DFT (PBE) predicts that LaYNi2C4 (space group Pmm2, orthorhombic) (2/2 superlattice) has a mean distance from Y to its 14 nearest neighbours of 2.850 Å.